[r2SCAN+rVV10] a-Al₂O₃ with a surface OH coverage of 7.2 per nm², reaction O-H* + Ru(EtCp)2 → O-Ru(EtCp)* + EtCpH (Ru(EtCp)2 = bis(ethylcyclopentadienyl)ruthenium) at a full inhibitor layer of (dimethylamino)trimethylsilane (bound by SiMe3(NMe2) + H* → SiC3H9* + C2H7N; 2.7 per nm²), less one molecule per cell,, 1.11 nm² cell (remark: an unconfirmed saddle; one patch of a glass that a learned potential made; the slab has a lower form): reacting H-C distance at the transition state = 1.25 Å, reacting Ru-O distance at the transition state = 2.12 Å, reacting O-H distance at the transition state = 1.38 Å, reacting Ru-C distance at the transition state (shortest of 5) = 2.22 Å, reacting Ru-C distance at the transition state (longest of 5) = 2.91 Å